Simulation summary

With HSE, we obtain for interstitial Na in alpha-quartz SiO2 (P3221) a closest sodium–oxygen distance, charge state +1 of 2.18 Å and a closest sodium–oxygen distance, charge state 0 of 2.15 Å.
Calculations on a Na interstitial defect in alpha-alumina (R-3c) with HSE yield a closest sodium–oxygen distance, charge state +1 of 2.03 Å.
With HSE, we obtain for Na on the In site in cubic indium oxide (24d Wyckoff site with 6 oxygen neighbors, average site–O distance 2.19 Å) a closest sodium–oxygen distance, charge state -2 of 2.25 Å and a displacement of Na from the lattice site in charge state -2 of 0.00 Å.
With r²SCAN, we obtain for Na on the Sn site in rutile tin dioxide (remark: this charge state isn't settled) a closest sodium–oxygen distance, charge state +1 of 2.13 Å and a displacement of Na from the lattice site in charge state +1 of 0.00 Å.
Calculations on interstitial Na in B-Nb2O5 (C2/c) with DD-RSH-CAM yield a closest sodium–oxygen distance, charge state +1 of 2.07 Å and a closest sodium–oxygen distance, charge state 0 of 2.07 Å.
With HSE, we obtain for a Na interstitial defect in α-gallium oxide (R-3c) a closest sodium–oxygen distance, charge state +1 of 2.10 Å.
Calculations on Na on the Zr site in zirconia (Pca2<sub>1</sub>) with HSE (remark: this charge state isn't settled) yield a closest sodium–oxygen distance, charge state -3 of 2.20 Å and a displacement of Na from the lattice site in charge state -3 of 0.06 Å.
Calculations on Na on the Hf site in o-hafnium oxide (Pca2<sub>1</sub>) with DD-RSH-CAM yield a closest sodium–oxygen distance, charge state +1 of 2.06 Å, a displacement of Na from the lattice site in charge state +1 of 0.37 Å, a closest sodium–oxygen distance, charge state 0 of 2.06 Å, a displacement of Na from the lattice site in charge state 0 of 0.29 Å, a closest sodium–oxygen distance, charge state -1 of 2.05 Å and a displacement of Na from the lattice site in charge state -1 of 0.25 Å.